DFT results

tetragonal zirconium silicate (I4$_{1}$/amd), oxygen vacancy (VO), charge -1, spin 1/2, about Cs symmetry, nucleus: O with 1 Si at 1.68 Å and 2 Zr at 2.16 to 2.21 Å, 4.36 Å from the atom with the most spin; r2SCAN on HSE06 geometries; quadrupolar coupling constant χ of oxygen-17 -2.55 MHz; Voronoi spin population of the atom 0.001 electrons
hydroxylated ZrO$_{2}$($\bar{1}$11) in the monoclinic phase, with 4.5 bridging OH/nm², reaction Hf(NMe2)4 → Hf(NMe2)3* + NMe2* (Hf(NMe2)4 = tetrakis(dimethylamido)hafnium), 1.33 nm² periodic slab model; r2SCAN+rVV10 (remark: this method missed its lab check on barriers); apparent activation energy relative to the separated reactants -1.68 eV